DFT results

MACE-MPA-0 (machine-learned potential) predicts that Ba$_2$CuZn (space group R3m) has a bulk modulus B$_0$ of 13 GPa.

SevenNet-l3i5 (machine-learned potential) predicts that a neutral Sc vacancy (VSc) in Sc$_2$NiAg (space group P4/mmm) (32-atom cell, from the pure elements) has a formation energy of 1.29 eV.